Simulation summary

Within detailed balance with unit sticking on optB88-vdW//rev-vdW-DF2, cyclic C(CO)CHCHCHCH adsorbed on the Rh(100) surface (remark: the same calculation in rev-vdW-DF2 missed its lab check on binding energies) is found to have a lg(k_des/s⁻¹) at T = 200 °C of -21.6, a lg(k_des/s⁻¹) at T = 300 °C of -14.6 and a lg(k_des/s⁻¹) at T = 400 °C of -9.8.
Within detailed balance with unit sticking on RPBE//rev-vdW-DF2, AlF3 adsorbed on the Al-terminated NiAl(100) surface (remark: the same calculation in rev-vdW-DF2 missed its lab check on binding energies) is found to have a lg(k_des/s⁻¹) at T = 200 °C of -4.8, a lg(k_des/s⁻¹) at T = 300 °C of -1.1 and a lg(k_des/s⁻¹) at T = 400 °C of 1.5.
Within detailed balance with unit sticking on r2SCAN+rVV10//rev-vdW-DF2, SiI2 adsorbed on the Si-terminated HfSi(210) surface (b < c < a) (remark: the same calculation in rev-vdW-DF2 missed its lab check on binding energies) is found to have a lg(k_des/s⁻¹) at T = 200 °C of -18.7, a lg(k_des/s⁻¹) at T = 300 °C of -12.5 and a lg(k_des/s⁻¹) at T = 400 °C of -8.2.
AlH2(dmap) adsorbed on Al-terminated Ni2Al3(10-11) (dmap: 1-dimethylamino-2-propoxide) was studied in detailed balance with unit sticking on r2SCAN+rVV10//rev-vdW-DF2 (remark: the same calculation in rev-vdW-DF2 missed its lab check on binding energies), where its lg(k_des/s⁻¹) at T = 200 °C equals -11.0, its lg(k_des/s⁻¹) at T = 300 °C equals -5.8 and its lg(k_des/s⁻¹) at T = 400 °C equals -2.2.
Within detailed balance with unit sticking on optB88-vdW//rev-vdW-DF2, CH2NH on the Al/Cu-terminated (101) facet of the θ phase of CuAl2 (remark: the same calculation in rev-vdW-DF2 missed its lab check on binding energies) is found to have a lg(k_des/s⁻¹) at T = 200 °C of 0.4, a lg(k_des/s⁻¹) at T = 300 °C of 3.4 and a lg(k_des/s⁻¹) at T = 400 °C of 5.5.
c-C(CH2CH3)CH2CH2CH2CH on RuAl(110) with mixed Al/Ru termination was studied in detailed balance with unit sticking on optB88-vdW//rev-vdW-DF2 (remark: the same calculation in rev-vdW-DF2 missed its lab check on binding energies), where its lg(k_des/s⁻¹) at T = 200 °C equals 3.5, its lg(k_des/s⁻¹) at T = 300 °C equals 6.1 and its lg(k_des/s⁻¹) at T = 400 °C equals 7.9.
MoOI adsorbed on the Si-terminated Mo5Si3(110) surface was studied in detailed balance with unit sticking on RPBE//rev-vdW-DF2 (remark: the same calculation in rev-vdW-DF2 missed its lab check on binding energies), where its lg(k_des/s⁻¹) at T = 200 °C equals -21.8, its lg(k_des/s⁻¹) at T = 300 °C equals -14.7 and its lg(k_des/s⁻¹) at T = 400 °C equals -9.7.
Al(CH3CH(CH2)CH3)2I adsorbed on the aluminum-terminated (110) face of D0₂₃-type ZrAl3 was studied in detailed balance with unit sticking on rev-vdW-DF2 (remark: this method missed its lab check on binding energies; some starts fell apart, so it may be short-lived), where its lg(k_des/s⁻¹) at T = 200 °C equals 2.0, its lg(k_des/s⁻¹) at T = 300 °C equals 4.9 and its lg(k_des/s⁻¹) at T = 400 °C equals 6.9.
CH3CH(CH3)NH2 on Co/Si-terminated CoSi2(110) was studied in detailed balance with unit sticking on rev-vdW-DF2 (remark: this method missed its lab check on binding energies), where its lg(k_des/s⁻¹) at T = 200 °C equals 4.4, its lg(k_des/s⁻¹) at T = 300 °C equals 6.5 and its lg(k_des/s⁻¹) at T = 400 °C equals 8.0.
Within detailed balance with unit sticking on rev-vdW-DF2, SiF2 on a tetragonal MoSi2(110) surface terminated by both Mo and Si atoms (remark: this method missed its lab check on binding energies) is found to have a lg(k_des/s⁻¹) at T = 200 °C of -5.3, a lg(k_des/s⁻¹) at T = 300 °C of -1.6 and a lg(k_des/s⁻¹) at T = 400 °C of 1.0.
Within detailed balance with unit sticking on rev-vdW-DF2, Mo(C6H6)2/Mo(111) (remark: this method missed its lab check on binding energies) is found to have a lg(k_des/s⁻¹) at T = 200 °C of 1.2.
Within detailed balance with unit sticking on rev-vdW-DF2, Al(hfac)Cl2 adsorbed on Al/Cu-terminated η2-CuAl(001) (axes b < c < a) (hfac: hexafluoroacetylacetonate) (remark: this method missed its lab check on binding energies) is found to have a lg(k_des/s⁻¹) at T = 200 °C of -14.0, a lg(k_des/s⁻¹) at T = 300 °C of -8.3 and a lg(k_des/s⁻¹) at T = 400 °C of -4.3.
Ta(CH3O)5 on N-terminated ε-TaN(10-11) was studied in detailed balance with unit sticking on rev-vdW-DF2 (remark: this method missed its lab check on binding energies; some starts fell apart, so it may be short-lived), where its lg(k_des/s⁻¹) at T = 200 °C equals -25.8, its lg(k_des/s⁻¹) at T = 300 °C equals -17.4 and its lg(k_des/s⁻¹) at T = 400 °C equals -11.6.
Within detailed balance with unit sticking on rev-vdW-DF2, AlH3/Pt(111) (remark: this method missed its lab check on binding energies) is found to have a lg(k_des/s⁻¹) at T = 200 °C of -20.7, a lg(k_des/s⁻¹) at T = 300 °C of -14.3 and a lg(k_des/s⁻¹) at T = 400 °C of -9.8.
Within detailed balance with unit sticking on r2SCAN+rVV10//rev-vdW-DF2, cyclic CH2CH2CH2CH2CH2 adsorbed on the Ir(100) surface (remark: the same calculation in rev-vdW-DF2 missed its lab check on binding energies) is found to have a lg(k_des/s⁻¹) at T = 200 °C of 6.9, a lg(k_des/s⁻¹) at T = 300 °C of 8.5 and a lg(k_des/s⁻¹) at T = 400 °C of 9.6.
CH3CCH adsorbed on Si/Ti-terminated Ti5Si3(0001) was studied in detailed balance with unit sticking on r2SCAN+rVV10//rev-vdW-DF2 (remark: the same calculation in rev-vdW-DF2 missed its lab check on binding energies; run without spin, with rev-vdW-DF2's change with spin added; the program warned about an electronic state), where its lg(k_des/s⁻¹) at T = 200 °C equals -29.9, its lg(k_des/s⁻¹) at T = 300 °C equals -21.6 and its lg(k_des/s⁻¹) at T = 400 °C equals -15.7.
Within detailed balance with unit sticking on rev-vdW-DF2, HBr adsorbed on Si/Ti-terminated C54-TiSi2(131) (axes a < b < c) (remark: this method missed its lab check on binding energies; some starts fell apart, so it may be short-lived) is found to have a lg(k_des/s⁻¹) at T = 200 °C of 7.7, a lg(k_des/s⁻¹) at T = 300 °C of 8.8 and a lg(k_des/s⁻¹) at T = 400 °C of 9.6.
adsorbed Al(Me-amd)(CH3)2 on the (111) facet of Ni (Me-amd: N,N'-dimethylacetamidinate) was studied in detailed balance with unit sticking on optB88-vdW//rev-vdW-DF2 (remark: the same calculation in rev-vdW-DF2 missed its lab check on binding energies), where its lg(k_des/s⁻¹) at T = 200 °C equals 1.0.
Within detailed balance with unit sticking on optB88-vdW//rev-vdW-DF2, HF/ZrSi2(021) (c < a < b setting, Si-terminated) (remark: the same calculation in rev-vdW-DF2 missed its lab check on binding energies) is found to have a lg(k_des/s⁻¹) at T = 200 °C of 10.2, a lg(k_des/s⁻¹) at T = 300 °C of 11.0 and a lg(k_des/s⁻¹) at T = 400 °C of 11.6.